Computed values

* Ti6PdSb (Pm-3), Ni-for-Pd substitution (NiPd), 1/4 substitution: HSE density of states within about 0.4 eV of the Fermi level 0.690 states/eV per atom
* WAlO4 (Cmmm), Si-for-O substitution (SiO) (next to 1 Al and 2 W), 6.25% Si doping: GGA-PBEsol (remark: doubtful: the average over energy may be far from the value at the Fermi level itself, and can even change the other way) density of states within about 0.4 eV of the Fermi level 0.178 states/eV per atom
* Hf3Ni2Si4 (C2/m), Al substituting for Si (3-fold site), 1 in 12: r²SCAN density of states within about 0.4 eV of the Fermi level 0.365 states/eV per atom
* Au2Cu2Sn (I4mm), neutral Cu-on-Au antisite defect (CuAu) (10-fold site), periodic cell with 25 atoms: GGA-PBEsol density of states within about 0.4 eV of the Fermi level 0.304 states/eV per atom
* CoPtNi2 (I4/mmm): HISS (remark: doubtful: the cell isn't fully relaxed) density of states within about 0.4 eV of the Fermi level 0.249 states/eV per atom, spin polarisation near the Fermi level -15.60 %, largest spin moment on one atom 2.541 μB
* SrRhGa3 (I4mm): HISS density of states within about 0.4 eV of the Fermi level 0.397 states/eV per atom
* ordered Zr0.6Ti0.4N (I4/mmm): SG4 density of states within about 0.4 eV of the Fermi level 0.410 states/eV per atom
* Pd2In3 (P-3m1), Hf substituting for Pd, 1 in 12: GGA-PBEsol density of states within about 0.4 eV of the Fermi level 0.352 states/eV per atom
* Y5Bi4Se (I4/m), neutral Y vacancy (next to 5 Bi and 1 Se), 30-atom cell: HSE density of states within about 0.4 eV of the Fermi level 0.120 states/eV per atom
* CaCu6O8 (Fm-3m), neutral Cu vacancy, 30-atom cell: LDA density of states within about 0.4 eV of the Fermi level 0.514 states/eV per atom
* CaMg5InGa (C2/c): AM05 density of states within about 0.4 eV of the Fermi level 0.353 states/eV per atom
* α-Nb2C (Pnma): OFR2 density of states within about 0.4 eV of the Fermi level 0.441 states/eV per atom
* MgHf4N5 (I4/m), neutral interstitial H (H(i)), periodic cell with 30 atoms: SG4 density of states within about 0.4 eV of the Fermi level 0.198 states/eV per atom
* 1T''-VTe2 (C2/m): rMS-RPBEl density of states within about 0.4 eV of the Fermi level 0.595 states/eV per atom
* Nb5Pd2 (I4/mmm), neutral Pd-on-Nb antisite defect (PdNb) (next to 9 Nb and 5 Pd), periodic cell with 35 atoms: r2SCAN+SOC density of states within about 0.4 eV of the Fermi level 0.899 states/eV per atom
* Ru2CoAl3 (P4/mmm), neutral Al monovacancy (VAl) (8-fold site), periodic cell with 24 atoms: rSCAN density of states within about 0.4 eV of the Fermi level 0.798 states/eV per atom
* Mo (Im-3m), Ag substituting for Mo, 1 in 32: HSE density of states within about 0.4 eV of the Fermi level 0.458 states/eV per atom
* Sc4Ge2O (I4/mmm), Al-for-Ge substitution (AlGe), 1/10 substitution: r2SCAN+SOC density of states within about 0.4 eV of the Fermi level 0.744 states/eV per atom
* NbNiPt (Pmmn): r²SCAN density of states within about 0.4 eV of the Fermi level 0.633 states/eV per atom
* Cu2SiSe3 (Imm2): GGA-PBEsol density of states within about 0.4 eV of the Fermi level 0.149 states/eV per atom
* Zr5Ir3 (P63/mcm), Ti-for-Zr substitution (TiZr) (8-fold site), 1/20 substitution: GGA-PBEsol density of states within about 0.4 eV of the Fermi level 0.855 states/eV per atom
* TiCoGe (Pnma), Al-for-Ge substitution (AlGe), 1/8 substitution: BEEF-vdW density of states within about 0.4 eV of the Fermi level 0.801 states/eV per atom
* SrMg5 (P6/mmm), Pb-for-Mg substitution (PbMg) (6-fold site), 3.33% Pb doping: MS-PBEl density of states within about 0.4 eV of the Fermi level 0.523 states/eV per atom
* Ba2MgAl3Ge4 (C222), Cd-for-Al substitution (CdAl) (5-fold site), 1/9 substitution: LDA density of states within about 0.4 eV of the Fermi level 0.292 states/eV per atom
* Hf4SiP (P4/mcc): HSE density of states within about 0.4 eV of the Fermi level 0.286 states/eV per atom
* In3Ag5 (Amm2): vdW-DF2 density of states within about 0.4 eV of the Fermi level 0.279 states/eV per atom
* ZrW6B7 (P-1), near pair: GGA-PBEsol density of states within about 0.4 eV of the Fermi level 0.360 states/eV per atom
* Pt3Ag2Cu2 (P-1): optB88-vdW density of states within about 0.4 eV of the Fermi level 0.571 states/eV per atom
* TiNiGe (P-62m): TASK density of states within about 0.4 eV of the Fermi level 0.585 states/eV per atom
* TiMoAlN (P-3m1), neutral Mo monovacancy (VMo), periodic cell with 32 atoms: SG4 density of states within about 0.4 eV of the Fermi level 0.443 states/eV per atom
* Ta4Hf3VC6 (P1): GGA-PBEsol density of states within about 0.4 eV of the Fermi level 0.361 states/eV per atom, energy of mixing from Ta2V2C3 and Ta2Hf2C3 in the C2/m structure 31.07 meV/atom
* ZrCo4Pd (F-43m): GGA-PBEsol density of states within about 0.4 eV of the Fermi level 1.282 states/eV per atom, spin polarisation near the Fermi level -66.77 %, largest spin moment on one atom 1.471 μB